compound & symmetry & theory & mean distance from Mo to its 6 nearest neighbours [Å] \\
\hline
SiMoO5 & C2/c & HSE06 & 1.883 \\
beta-molybdenum trioxide & P2_1/c & PBEsol & 1.937 \\